Computed values

With DFT (PBEsol), we obtain for the (100) surface of TiPdNiAu (space group I-4m2) (11.5 Å film) a work function of 4.56 eV.